Computed values

Formula; Symmetry; Functional; Result
Br1 Cs2 I5 U1; No. 8; r2SCAN+U; "zz component of the Br electric-field-gradient tensor in its principal axis system 6.32 ×10²¹ V/m²; asymmetry parameter of the electric field gradient at Br 0.19; Br quadrupolar coupling magnitude 47.2 MHz; highest nuclear quadrupole resonance frequency of bromine 23.7 MHz"
Al1 Ir3 Ti2; No. 65; r2SCAN; "reflectivity (450 nm) 50 %; reflectivity (550 nm) 47 %; reflectivity (633 nm) 46 %; reflectivity (650 nm) 45 %"
barium sulfite (BaSO3); No. 11; r2SCAN; energy spacing of the two uppermost valence bands 0.00 eV
Cr2 Mg2 O7; No. 12; r2SCAN+U shifted to the HSE06 gap; "direct absorption onset at α = 10 μm⁻¹ 1.21 eV; ideal solar conversion efficiency of a 0.5 micron thick PV cell without phonon-assisted absorption 25.0 %"
Al1 La3 Mg2; No. 164; r2SCAN; average volume per atom 29.9 Å³/atom
MoNi2Si2; P4/mbm; r2SCAN; incompressibility 233 GPa
S3 Sc2 Zr1; No. 194; r2SCAN; "elastic stiffness constant C11 189 GPa; elastic stiffness constant C12 80.4 GPa; elastic stiffness constant C13 80.6 GPa; elastic stiffness constant C33 186 GPa; elastic stiffness constant C44 85.7 GPa"
Co1 Pd1 Sn1 Ti1; No. 119; r2SCAN; "net magnetization 0.23 T; spin polarisation P(EF) -37 %"
Ca1 Pb3 S4; No. 65; r2SCAN+rVV10; E_f -1.11 eV/atom
Ag1 Pd1 Pt1 Y1; No. 47; r2SCAN; "nearest-neighbour bond length d(Pd–Ag) 2.88 Å; nearest-neighbour bond length d(Y–Pt) 2.88 Å"
K1 P1 Pt1 S4; No. 140; r2SCAN+rVV10; energy spacing of the two uppermost valence bands 0.29 eV
Ca2Fe3Sb(PO4)6; R3; HSE06; maximum magnitude of the atomic-sphere moment μ(Fe) 4.10 μB